Computed values

compound	case	functional	remark	¹⁷O quadrupole coupling C_Q (eQV_zz/h) [MHz]	electric field gradient asymmetry parameter
amorphous In-Ga-Zn-O (In:Ga:Zn = 1:1:2)	O atom (bonded to 2 In and 2 Zn; 3.56 Å from the defect) at interstitial H (charge -1; as H on metal; nearest metals Zn at 1.7 Å, In at 1.9 Å, Ga at 2.9 Å, Zn at 3.4 Å and Zn at 3.5 Å)	r2SCAN	such values missed their lab check; a learned potential made the glass; usually not the lowest form at this charge	1.55	0.59
a-InGaZnO4 (cooling rate 270 K/ps)	O atom (bonded to 1 In, 1 Ga and 1 Zn; 2.79 Å from the defect) at interstitial H (charge -1; as H on metal; nearest metals Zn at 1.6 Å, In at 2.1 Å, Ga at 2.3 Å, Ga at 2.9 Å and Ga at 3.0 Å)	r2SCAN	such values missed their lab check; a learned potential made the glass; usually not the lowest form at this charge	3.81	0.53